Q: What does HSE give for RbVN$_2$ [Fd$\bar{3}$m]?
A: The compression modulus is 119 GPa.

Q: What does HISS give for Ta$_3$Pb [I$\bar{4}$2m]?
A: The mean atomic volume is 19.7 Å^3/atom.

Task: estimate the PET-OMAD-S (machine-learned potential) result for W$_2$Ge$_3$ [C2/m].
Answer: G$_H$ 66.42 GPa, Young's modulus (Voigt–Reuss–Hill average) 174.3 GPa, Hill-averaged Poisson ratio 0.312, longitudinal wave speed c$_L$ in a polycrystal 4.567 km s⁻¹, polycrystalline transverse sound velocity 2.388 km s⁻¹ and elastic Debye temperature θ$_D$ 311.2 K

Task: estimate the DFT-LDA result for HfSe [P6$_3$/mmc].
Answer: computed bandgap 0.00 eV

Task: estimate the GGA-PBEsol result for AgIn4I5 [R-3m].
Answer: conduction-band effective mass 0.34 m0

Q: What does r²SCAN give for Sr$_3$Fe$_2$O$_4$Br$_2$ [I4/mmm] (on the lattice of Sr3Fe2O4Cl2)?
A: The mean nearest-neighbour (NN) spacing is 2.364 Å and the average distance from the Br site to its 14 nearest neighbors is 3.346 Å.

Q: What does GGA-PBEsol give for Au5NiSb [P4/mmm] (on the lattice of Au5NiAs) (remark: doubtful)?
A: The polycrystalline transverse sound velocity is 1.470 km s⁻¹ and the elastic Debye temperature θ$_D$ is 191.9 K.

Experimentally, SrBi2O6 (P-31m) has a band gap of 1.93 eV (PbSb2O6 type).
Task: estimate the MN12-SX result for SrBi$_2$O$_6$ [P$\bar{3}$1m].
Answer: computed bandgap 2.80 eV